formula; space group; method; result
IrAsS; Pca2₁, #29; r2SCAN; "Ir RMS displacement per axis at 0 K 0.025 Å; As RMS displacement per axis at 0 K 0.032 Å; S RMS displacement per axis at 0 K 0.041 Å"
lacunar spinel GaV₄S₈; F-43m, #216; r2SCAN; "Ga RMS displacement per axis at 0 K 0.040 Å; V RMS displacement per axis at 0 K 0.043 Å; S RMS displacement per axis at 0 K 0.048 Å"
Ba₂ScAlS₅; Cmc2₁, #36; r²SCAN+rVV10; "Ba RMS displacement per axis at 0 K 0.040 Å; Sc RMS displacement per axis at 0 K 0.047 Å; Al RMS displacement per axis at 0 K 0.053 Å; S RMS displacement per axis at 0 K 0.053 Å"
Cs₃MnBr₅; I4/mcm, #140; r²SCAN+U+rVV10; "Cs RMS displacement per axis at 0 K 0.052 Å; Mn RMS displacement per axis at 0 K 0.054 Å; Br RMS displacement per axis at 0 K 0.060 Å"
Li₃SmSb₂; P-3m1, #164; r2SCAN; "Li RMS displacement per axis at 0 K 0.096 Å; Sm RMS displacement per axis at 0 K 0.037 Å; Sb RMS displacement per axis at 0 K 0.039 Å"
CrSbS₃; Pnma, #62; r²SCAN+rVV10; "Cr RMS displacement per axis at 0 K 0.042 Å; Sb RMS displacement per axis at 0 K 0.042 Å; S RMS displacement per axis at 0 K 0.050 Å"
Ag₃Ge₅P₆; I-43m, #217; r2SCAN; "Ag RMS displacement per axis at 0 K 0.052 Å; Ge RMS displacement per axis at 0 K 0.042 Å; P RMS displacement per axis at 0 K 0.048 Å"
Zn₂SnO₄; Cmmm, #65; r2SCAN; "Zn RMS displacement per axis at 0 K 0.043 Å; Sn RMS displacement per axis at 0 K 0.031 Å; O RMS displacement per axis at 0 K 0.055 Å"
tetragonal Ni₃P; -; r2SCAN; "Ni RMS displacement per axis at 0 K 0.042 Å; P RMS displacement per axis at 0 K 0.044 Å"
KAgTe; P63/mmc; r²SCAN+rVV10; "K RMS displacement per axis at 0 K 0.065 Å; Ag RMS displacement per axis at 0 K 0.050 Å; Te RMS displacement per axis at 0 K 0.044 Å"
Sr₃CdIrO₆; R-3c, #167; r2SCAN; "Sr RMS displacement per axis at 0 K 0.039 Å; Cd RMS displacement per axis at 0 K 0.037 Å; Ir RMS displacement per axis at 0 K 0.026 Å; O RMS displacement per axis at 0 K 0.058 Å"
hexagonal Gd₂O₃; P-3m1, #164; r2SCAN; "Gd RMS displacement per axis at 0 K 0.031 Å; O RMS displacement per axis at 0 K 0.058 Å"
AgGaGeSe4; I-4; r²SCAN+rVV10; "Ag RMS displacement per axis at 0 K 0.051 Å; Ga RMS displacement per axis at 0 K 0.046 Å; Ge RMS displacement per axis at 0 K 0.042 Å; Se RMS displacement per axis at 0 K 0.045 Å"
Ba₂NiFe₁₀Sn₂O₂₂; P-3m1, #164; r²SCAN+U; "Ba RMS displacement per axis at 0 K 0.038 Å; Ni RMS displacement per axis at 0 K 0.038 Å; Fe RMS displacement per axis at 0 K 0.038 Å; Sn RMS displacement per axis at 0 K 0.030 Å; O RMS displacement per axis at 0 K 0.055 Å"
TiMnCoSi; F-43m, #216; r2SCAN; "Ti RMS displacement per axis at 0 K 0.037 Å; Mn RMS displacement per axis at 0 K 0.035 Å; Co RMS displacement per axis at 0 K 0.036 Å; Si RMS displacement per axis at 0 K 0.044 Å"
FePSe; P2₁/c, #14; r2SCAN; "Fe RMS displacement per axis at 0 K 0.034 Å; P RMS displacement per axis at 0 K 0.043 Å; Se RMS displacement per axis at 0 K 0.033 Å"
CaAgScF₆; P4₂nm, #102; r2SCAN; "Ag RMS displacement per axis at 0 K 0.051 Å; Ca RMS displacement per axis at 0 K 0.051 Å; Sc RMS displacement per axis at 0 K 0.046 Å; F RMS displacement per axis at 0 K 0.073 Å"
CdMn2O4; I41/amd; r²SCAN+U; "Cd RMS displacement per axis at 0 K 0.038 Å; Mn RMS displacement per axis at 0 K 0.040 Å; O RMS displacement per axis at 0 K 0.055 Å"
Ba₄Al₅; P6₃/mmc, #194; r2SCAN; "Ba RMS displacement per axis at 0 K 0.044 Å; Al RMS displacement per axis at 0 K 0.060 Å"
Mn₂SnS₄; Cmmm, #65; r2SCAN; "Mn RMS displacement per axis at 0 K 0.052 Å; Sn RMS displacement per axis at 0 K 0.037 Å; S RMS displacement per axis at 0 K 0.051 Å"
rock-salt SrPo; -; r²SCAN+rVV10; "Sr RMS displacement per axis at 0 K 0.047 Å; Po RMS displacement per axis at 0 K 0.038 Å"
PdP₂O₇; P2₁/c, #14; r2SCAN; "Pd RMS displacement per axis at 0 K 0.030 Å; P RMS displacement per axis at 0 K 0.039 Å; O RMS displacement per axis at 0 K 0.057 Å"
wurtzite-derived Zn₃MoN₄; -; r2SCAN; "Zn RMS displacement per axis at 0 K 0.042 Å; Mo RMS displacement per axis at 0 K 0.031 Å; N RMS displacement per axis at 0 K 0.053 Å"
PrTaO4; P21/c; r2SCAN; "Pr RMS displacement per axis at 0 K 0.033 Å; Ta RMS displacement per axis at 0 K 0.028 Å; O RMS displacement per axis at 0 K 0.056 Å"